Simulation summary

WC run on 2H-aluminum monophosphide finished: computed min. direct gap = 2.329 eV [measured: AlP (zincblende, F-43m): smallest direct gap 3.63 eV (4 K, optical)]
GW (G0W0@PBEsol) run on trilithium arsenide (Li3As) in P6_3/mmc, #194 finished: computed min. direct gap = 2.561 eV
HSE06@PBE run on CSi3O8 in C2/m, #12 finished: computed min. direct gap = 5.216 eV
GW (G0W0@PBE) run on orthorhombic calcium dichloride in Pnnm, #58 finished: computed min. direct gap = 8.462 eV [measured: band gap 10.5 eV (single crystal, XPS and quantum yield)]